Calculated properties

the reaction MoH2Cp2* → MoH2(cyclo[CCHCHCHCH])(Cp)* + H* on Mo(110) precovered with 11.4 O per nm², 1.75 nm² cell
functional: harmonic transition-state theory on RPBE//rev-vdW-DF2
remark: the layer has a lower arrangement that the search missed; the barrier may be far too high, as the path may not begin at the reactant's lowest pose; the layer rearranges into a higher form than its reference, and a lower one may exist; may be too fast, as any rise to the separated fragments isn't counted; the reactant is unbound in this method, so this means little
lg(k_fwd/s⁻¹) at 200 °C: 4.4
lg(k_fwd/s⁻¹) at 300 °C: 6.1
lg(k_fwd/s⁻¹) at 400 °C: 7.4

the gas-phase ion-pair formation e⁻ + TaCl3(OH) → TaCl2(OH)⁺ + Cl⁻ + e⁻
functional: B2GP-PLYP-D3(BJ)//ωB97X-D3(BJ)
remark: not checked against measurements
E_th (thermochemical, 0 K): 7.89 eV